First-principles data

Q: What does PET-MAD-S 1.6 (machine-learned potential) give for WMoN2 [Pmc21] ((010)-plane biaxial strain: -2.4%, cell clamped out of plane)?
A: The strain energy E_s is 27.52 meV atom⁻¹ and the average in-plane stress (tensile positive) is -19.34 GPa.

Q: What does revPBE give for SrCoCO2 [P4/mmm]?
A: The magnetic moment is 0.13 μB per atom.

Q: What does PET-MAD-S 1.6 (machine-learned potential) give for HfZr2N3 [I4/mmm] (+2% (100) biaxial strain)?
A: The strain energy E_s is 12.11 meV atom⁻¹ and the average in-plane stress (tensile positive) is 7.906 GPa.

Q: What does DFT-PBEsol give for Zr2Cr2WRe [C2/m]?
A: The mass per unit volume is 11.26 g/cc, the mean nearest-neighbor separation is 2.710 Å, the lattice parameter a is 8.926 Å, the lattice parameter b is 5.114 Å, the lattice parameter c is 5.215 Å and the angle β between the conventional lattice vectors a and c is 125.6 °.